Computed values

| crystal | symmetry | system | theory | remark | result |
|---|---|---|---|---|---|
| FeCo2Si6 | P-3m1 | +2% uniaxial strain along [0001] | r2SCAN+rVV10 | - | density of states within about 0.2 eV of the Fermi level 0.499 states/eV per atom |
| Ta6O | C2/m, #12 | -3% biaxial strain parallel to (001) | PBE | - | density of states within about 0.2 eV of the Fermi level 0.513 states/eV per atom |
| CoNi3SiPb3 | Pm, #6 | - | PBEsol | - | density of states within about 0.2 eV of the Fermi level 0.498 states/eV per atom |
| MoWCrC2 | R3m, #160 | at the lattice parameters of TiWMoC2 | r²SCAN | - | density of states within about 0.2 eV of the Fermi level 0.660 states/eV per atom; spin polarisation near the Fermi level 13.31 %; largest spin moment on one atom 2.026 μB |
| VS2 | P-3m1, #164 | - | MS2 | - | density of states within about 0.2 eV of the Fermi level 0.682 states/eV per atom; mean Fermi velocity 3.402 10⁵ m/s |
| GaPtCu6 | P4/mmm, #123 | - | PBE+rVV10L | - | density of states within about 0.2 eV of the Fermi level 0.358 states/eV per atom |
| TiTa2NbN4 | R3m | - | PBE | - | density of states within about 0.2 eV of the Fermi level 0.442 states/eV per atom |
| ordered Sr0.5Ca0.5RuO3 | Imm2, #44 | - | PBEsol | - | density of states within about 0.2 eV of the Fermi level 0.556 states/eV per atom; spin polarisation near the Fermi level -22.90 %; largest spin moment on one atom 1.216 μB |
| CsCl-type AlIr | - | at a pressure of 6 GPa | vdW-DF-C09 | doubtful | density of states within about 0.2 eV of the Fermi level 0.262 states/eV per atom; mean Fermi velocity 4.653 10⁵ m/s |
| PtNi2Cu4 | R3m | -1% uniaxial strain along [0001] | PBE | - | density of states within about 0.2 eV of the Fermi level 0.672 states/eV per atom; energy relative to the unstrained cell 0.999 meV/atom; uniaxial stress, positive in tension -2.423 GPa |
| PdCo5 | Cm, #8 | ferromagnetic order | PBEsol | - | density of states within about 0.2 eV of the Fermi level 0.856 states/eV per atom; spin polarisation near the Fermi level -66.61 %; largest spin moment on one atom 1.766 μB |
| ordered Hf0.5Ti0.5N | P4/mmm, #123 | - | LDA | - | density of states within about 0.2 eV of the Fermi level 0.396 states/eV per atom; mean Fermi velocity 7.575 10⁵ m/s |
| SnIn3Au2 | R3m, #160 | - | PBEsol | - | density of states within about 0.2 eV of the Fermi level 0.358 states/eV per atom |
| ReSSe | P-6m2, #187 | - | PBE+D3(BJ) | - | density of states within about 0.2 eV of the Fermi level 0.833 states/eV per atom |
| InAsS4 | - | freestanding sheet | revPBE | doubtful: the average over energy may be far from the value at the Fermi level itself, and can even change the other way | density of states within about 0.2 eV of the Fermi level 0.402 states/eV per atom |
| Cd3Os4Si3 | C2/m, #12 | - | revTPSS | doubtful: the average over energy may be far from the value at the Fermi level itself, and can even change the other way | density of states within about 0.2 eV of the Fermi level 0.695 states/eV per atom |
| GaP | P63/mmc | - | AM05 | - | density of states within about 0.2 eV of the Fermi level 0.363 states/eV per atom |
| CdLi2Ge | P-6m2, #187 | - | PBEsol | - | density of states within about 0.2 eV of the Fermi level 0.474 states/eV per atom; mean Fermi velocity 8.021 10⁵ m/s |
| HfTiV2N4 | P2/m | - | PBEsol | - | density of states within about 0.2 eV of the Fermi level 0.513 states/eV per atom |
| Ba2SbTaO6 | P4/mmm, #123 | at a pressure of 8 GPa | WC | doubtful | density of states within about 0.2 eV of the Fermi level 0.128 states/eV per atom |
| FeAg2GeTe4 | I-42m, #121 | - | WC | not the ground state | density of states within about 0.2 eV of the Fermi level 0.780 states/eV per atom; spin polarisation near the Fermi level -32.28 %; largest spin moment on one atom 2.784 μB |
| NbCu2N2Br | P-6m2, #187 | - | LDA | - | density of states within about 0.2 eV of the Fermi level 0.706 states/eV per atom |
| Mo2W5 | Fmmm, #69 | uniaxial strain ∥ [010]: +3.6%, transverse dimensions constant | PBEsol | - | density of states within about 0.2 eV of the Fermi level 0.540 states/eV per atom; energy relative to the unstrained cell 28.95 meV/atom; uniaxial stress, positive in tension 16.02 GPa |
| ordered MoS0.25Se0.25Te1.5 | - | freestanding sheet | PBE | - | density of states within about 0.2 eV of the Fermi level 0.325 states/eV per atom |